1. Σ11 (441)/(-2-25)[1-10] asymmetric tilt grain boundary in fcc Au: r²SCAN + Landauer transport (remark: this method missed its lab check; a lower structure may exist; may depend on the cell's size) resistance-area product 0.195 fΩ m², mean probability of electron backscattering into the (441) grain for incidence from that grain 15.7 %, mean probability of electron backscattering into the (2̄2̄5) grain for incidence from that grain 13.7 %, Landauer conductance per unit area 0.7538 ×10¹⁵ S/m²
2. symmetric tilt boundary on the (112̄5) plane of hcp ruthenium, rotation axis [11̄00]: PBEsol + Landauer transport (remark: the same calculation in r2SCAN missed its lab check) resistance-area product 0.641 fΩ m², mean reflection coefficient for electrons 53.0 %, Landauer conductance per unit area 0.8260 ×10¹⁵ S/m²
3. Σ3 (111)[1-10] symmetric tilt grain boundary in rock-salt TiC: r²SCAN + Landauer transport (remark: this method missed its lab check on pure metals' clean boundaries) resistance-area product 4.45 fΩ m², mean reflection coefficient for electrons 59.7 %, Landauer conductance per unit area 0.1343 ×10¹⁵ S/m²
4. fcc-Rh(111)/bcc-Mo(110)/fcc-Rh(111) double interface enclosing 4 atomic planes of Mo, bottom layer first, near-coincidence cell with 6, 5 and 6 surface unit cells, strain no more than 3%, twist angles between neighbouring crystals' close-packed directions θ1 = 19°, θ2 = 19°, leads mutually twinned: r²SCAN + Landauer transport (remark: this method missed its lab check on sharp joins of pure metals; an idealized interface; it has moments that may be an artifact; a lower structure may exist) resistance-area product 1.62 fΩ m², mean reflection coefficient for electrons 78.4 %, Landauer conductance per unit area 0.4846 ×10¹⁵ S/m²
5. Σ27 (552)[1-10] symmetric tilt grain boundary in CsCl-type RuAl: LDA + Landauer transport (remark: the same calculation in r2SCAN missed its lab check on pure metals' clean boundaries; its magnetic state is unsure) resistance-area product 1.25 fΩ m², mean reflection coefficient for electrons 63.3 %, Landauer conductance per unit area 0.5054 ×10¹⁵ S/m²
6. 24.7°[110] (6̄ 6 5)/(7̄ 7 1) ATGB in fcc Cu: LAK + Landauer transport (remark: the same calculation in r2SCAN missed its lab check; a lower structure may exist; may depend on the cell's size) resistance-area product 0.230 fΩ m², mean probability of electron backscattering into the (6̄ 6 5) grain for incidence from that grain 18.7 %, mean probability of electron backscattering into the (7̄ 7 1) grain for incidence from that grain 22.8 %, Landauer conductance per unit area 0.9021 ×10¹⁵ S/m²
7. the (10-13)[1-210] symmetric tilt grain boundary in hcp Hf: LAK + Landauer transport (remark: the same calculation in r2SCAN missed its lab check) resistance-area product 2.11 fΩ m², mean reflection coefficient for electrons 53.5 %, Landauer conductance per unit area 0.2534 ×10¹⁵ S/m²
8. fcc rhodium (111) junction containing 7.1 carbon atoms per square nanometre at the interface, from the lower lead upward, close-packed rows aligned, the leads mutually twinned: LAK + Landauer transport (remark: the same calculation in r2SCAN missed its lab check on sharp joins of pure metals; an idealized interface) resistance-area product 0.384 fΩ m², mean reflection coefficient for electrons 46.0 %, Landauer conductance per unit area 1.197 ×10¹⁵ S/m²
9. CsCl-type NiAl(110) / 6.9 B atoms nm⁻² / CsCl-type NiAl(110), bottom-to-top order, close-packed directions parallel: LAK + Landauer transport (remark: the same calculation in r2SCAN missed its lab check on sharp joins of pure metals; an idealized interface; a lower structure may exist) resistance-area product 0.717 fΩ m², mean reflection coefficient for electrons 42.4 %, Landauer conductance per unit area 0.5905 ×10¹⁵ S/m²
10. Σ65 (970)[001] symmetric tilt grain boundary in bcc Mo: LAK + Landauer transport (remark: the same calculation in r2SCAN missed its lab check) resistance-area product 0.602 fΩ m², mean reflection coefficient for electrons 40.6 %, Landauer conductance per unit area 0.6738 ×10¹⁵ S/m²
11. the Σ19 (532)[-111] symmetric tilt grain boundary in bcc Nb: PBEsol + Landauer transport (remark: the same calculation in r2SCAN missed its lab check; may depend on the cell's size) resistance-area product 0.566 fΩ m², mean reflection coefficient for electrons 51.8 %, Landauer conductance per unit area 0.9149 ×10¹⁵ S/m²
12. hcp Ru(0001) / C49 HfSi2(001) junction, from bottom to top, interface supercell of 17:4 surface cells, strain no more than 1.8%, close-packed rows 11° off those of the crystal before: LAK + Landauer transport (remark: the same calculation in r2SCAN missed its lab check on sharp joins of pure metals; an idealized interface; may not be converged) resistance-area product 3.44 fΩ m², mean probability of electron backscattering into the lower Ru for incidence from that side 88.1 %, mean reflection probability, electrons incident from upper HfSi₂ 51.6 %, Landauer conductance per unit area 0.2029 ×10¹⁵ S/m²
13. fcc Ir Σ3 [11̄0] ATGB with (557̄)/(1̄1̄3) planes: r²SCAN + Landauer transport (remark: this method missed its lab check) resistance-area product 0.508 fΩ m², mean probability of electron backscattering into the (557̄) grain for incidence from that grain 48.7 %, mean probability of electron backscattering into the (1̄1̄3) grain for incidence from that grain 51.4 %, Landauer conductance per unit area 0.9864 ×10¹⁵ S/m²
14. the fcc Al(111) / Al-terminated θ-CuAl2(110) junction, listed from the bottom up, matched at 3:1 surface cells, strained by up to 1%, close-packed rows parallel: PBEsol + Landauer transport (remark: the same calculation in r2SCAN missed its lab check on sharp joins of pure metals; an idealized interface) resistance-area product 0.565 fΩ m², mean probability of electron backscattering into the lower Al for incidence from that side 53.2 %, mean reflection probability, electrons incident from upper CuAl₂ 25.3 %, Landauer conductance per unit area 0.6956 ×10¹⁵ S/m²
15. (303̄2) twin interface in WC-type TaN: PBEsol + Landauer transport (remark: the same calculation in r2SCAN missed its lab check on pure metals' clean boundaries; a lower structure may exist; sensitive to the cell, as the crystal has few channels; its magnetic state is unsure) resistance-area product 93.9 fΩ m², mean reflection coefficient for electrons 80.0 %, Landauer conductance per unit area 0.008519 ×10¹⁵ S/m²
16. fcc Ir(111) – a-TiN – fcc Ir(111) junction, a-TiN melt-quenched and about 15 Å thick, lowest-energy of 3 small samples, listed bottom to top, close-packed rows parallel, both leads aligned: LAK + Landauer transport (remark: the same calculation in r2SCAN missed its lab check on sharp joins of pure metals; a learned potential made the glass) resistance-area product 8.38 fΩ m², mean reflection coefficient for electrons 94.0 %, Landauer conductance per unit area 0.1121 ×10¹⁵ S/m²
17. the W-terminated WC-type WC(0001) / bcc W(110) junction, listed from the bottom up, matched at 14:15 surface cells, strained by up to 1.4%, close-packed rows parallel: LAK + Landauer transport (remark: the same calculation in r2SCAN missed its lab check on sharp joins of pure metals; an idealized interface; sensitive to the cell, as the crystal has few channels) resistance-area product 7.98 fΩ m², avg. electron reflectance as seen from the bottom WC side 50.9 %, average electron reflection coefficient, incident from the top W 87.9 %, Landauer conductance per unit area 0.08699 ×10¹⁵ S/m²
18. the bcc Ta(110) / Al-terminated θ-CuAl2(110) junction, listed from the bottom up, matched at 10:4 surface cells, strained by up to 1.4%, each crystal's close-packed rows turned from the last one's by 3°: PBEsol + Landauer transport (remark: the same calculation in r2SCAN missed its lab check on sharp joins of pure metals; an idealized interface; may not be converged; a lower structure may exist) resistance-area product 1.16 fΩ m², mean probability of electron backscattering into the lower Ta for incidence from that side 71.1 %, mean reflection probability, electrons incident from upper CuAl₂ 45.0 %, Landauer conductance per unit area 0.5016 ×10¹⁵ S/m²
19. the Ta-terminated rock-salt TaN(111) / fcc Rh(111) junction, listed from the bottom up, matched at 3:4 surface cells, strained by up to 0.1%, each crystal's close-packed rows turned from the last one's by 30°: PBEsol with spin–orbit coupling + Landauer transport (remark: the same calculation in r2SCAN missed its lab check on sharp joins of pure metals; an idealized interface) resistance-area product 0.981 fΩ m², avg. electron reflectance as seen from the bottom TaN side 58.7 %, average electron reflection coefficient, incident from the top Rh 69.6 %, Landauer conductance per unit area 0.6542 ×10¹⁵ S/m²
20. fcc Cu(111) – a-W₅Si₃ – fcc Cu(111) junction, a-W₅Si₃ melt-quenched and about 10 Å thick, lowest total energy among 3 small samples, order bottom to top, close-packed directions parallel, twinned leads: LAK + Landauer transport (remark: the same calculation in r2SCAN missed its lab check on sharp joins of pure metals; a learned potential made the glass) resistance-area product 2.54 fΩ m², mean reflection coefficient for electrons 73.9 %, Landauer conductance per unit area 0.2909 ×10¹⁵ S/m²
21. θ-CuAl₂/F/θ-CuAl₂ stack ((110) leads, Al-terminated bottom lead, Al₂-terminated top lead, 3.3 F atoms/nm²), bottom-to-top order, close-packed directions parallel: LAK + Landauer transport (remark: the same calculation in r2SCAN missed its lab check on sharp joins of pure metals; an idealized interface) resistance-area product 0.342 fΩ m², mean reflection coefficient for electrons 23.2 %, Landauer conductance per unit area 0.6765 ×10¹⁵ S/m²
22. antiphase boundary on (1 0 0) with displacement vector 1/3[0 0 1] in C11b WSi2: LAK + Landauer transport (remark: the same calculation in r2SCAN missed its lab check on pure metals' clean boundaries; sensitive to the cell, as the crystal has few channels) resistance-area product 8.00 fΩ m², mean reflection coefficient for electrons 50.3 %, Landauer conductance per unit area 0.06285 ×10¹⁵ S/m²
23. the fcc Cu(111) / D023 Al3Zr(114) junction, listed from the bottom up, matched at 22:2 surface cells, strained by up to 2.1%, each crystal's close-packed rows turned from the last one's by 7°: r²SCAN + Landauer transport (remark: this method missed its lab check on sharp joins of pure metals; an idealized interface) resistance-area product 1.73 fΩ m², mean probability of electron backscattering into the lower Cu for incidence from that side 74.5 %, mean reflection probability, electrons incident from upper Al₃Zr 23.8 %, Landauer conductance per unit area 0.2846 ×10¹⁵ S/m²
24. (1 2 1) fault in CsCl-type ScAl whose displacement vector moved from the antiphase value 1/2[1 1̄ 1] to roughly [0.57 -0.57 0.57]: r²SCAN + Landauer transport (remark: this method missed its lab check on pure metals' clean boundaries; it slid to another displacement vector as it relaxed) resistance-area product 3.83 fΩ m², mean reflection coefficient for electrons 59.4 %, Landauer conductance per unit area 0.1548 ×10¹⁵ S/m²